{"compound": "an O vacancy with added N near the interface of amorphous HfO2 on amorphous In2O3", "system": "2.4 Å into the amorphous In2O3 from interface 1", "method": "TASK", "remark": "one site in one model; a metastable level in HSE06; the glass itself may hold the carrier; includes a wider rearrangement of the stack; the same calculation in HSE06 missed its lab check", "thermodynamic transition level ε(+4/+3) relative to the valence band maximum of amorphous In2O3 [eV]": 1.37, "thermodynamic transition level ε(+3/+2) relative to the valence band maximum of amorphous In2O3 [eV]": 0.98, "thermodynamic transition level ε(+2/+1) relative to the valence band maximum of amorphous In2O3 [eV]": 1.42, "thermodynamic transition level ε(+1/0) relative to the valence band maximum of amorphous In2O3 [eV]": 1.06, "thermodynamic transition level ε(0/-1) relative to the valence band maximum of amorphous In2O3 [eV]": 1.29}